compound & space group & case & functional & remark & result \\
\hline
anatase titanium dioxide & I4₁/amd & -0.8% strain applied along the [001] axis & Buckingham (force field) & - & energy relative to the unstrained structure 0.384 meV per atom; uniaxial tensile stress (negative in compression) -1.365 GPa \\
Ba2RuInO6 & Fm-3m & +1.5% biaxial strain in the (111) plane, other dimensions held & SevenNet-0 (machine-learned potential) & not the ground state & energy relative to the unstrained structure 5.991 meV per atom; avg. in-plane stress (+ = tension) 4.284 GPa \\
manganese aluminum & Pm3̄m & biaxially strained by +0.8% in the (110) plane & MACE-MPA-0 (machine-learned potential) & - & energy relative to the unstrained structure 1.210 meV per atom; avg. in-plane stress (+ = tension) 1.814 GPa \\
tetragonal yttrium dicarbide & - & -1% strain applied along the [110] axis & CHGNet 0.3.0 (machine-learned potential) & - & energy relative to the unstrained structure 0.600 meV per atom; uniaxial tensile stress (negative in compression) -1.438 GPa \\
InS & Pnnm & -0.5% biaxial strain in the (100) plane & DFT (PBEsol) & - & energy relative to the unstrained structure 0.221 meV per atom; avg. in-plane stress (+ = tension) -0.305 GPa \\
ordered In₀.₅Al₀.₅Sb & P4̄m2 & under biaxial strain of +2% in the (001) plane, other dimensions fixed & mBEEF & - & energy relative to the unstrained structure 7.849 meV per atom; avg. in-plane stress (+ = tension) 1.928 GPa \\
Ag₃Zr₂ & P4/nmm & biaxially strained by +2% in the (100) plane & hybrid DFT (HSE06) & doubtful & energy relative to the unstrained structure 4.043 meV per atom \\
8H-SiC & P63mc & +1% biaxial strain in the (0001) plane, other dimensions held & Tersoff (force field) & - & energy relative to the unstrained structure 3.809 meV per atom; avg. in-plane stress (+ = tension) 5.917 GPa \\